Compound; System; Functional; Greatest force pulling the Al back [eV/Å]; Rise of the Al at the greatest force [Å]; Angle of its flight from the normal (as the Al comes clear) [degrees]; Kinetic energy of its lateral motion (as the Al comes clear) [eV]; Kinetic energy of the slab (as the Al comes clear) [eV]; Largest displacement in the slab (as the Al comes clear) [Å]
Al(110) without adsorbates; recoil ejection of Al from the surface, kick along the outward normal to the Al atom, which has 11 Al-Al bonds to the surface and lies 1.28 Å below the highest atom, 0.90 nm² cell at 0 K, one trajectory after a recoil of 5.462 eV; r²SCAN molecular dynamics; 1.28; 0.62; 0; 0.00; 0.45; 0.31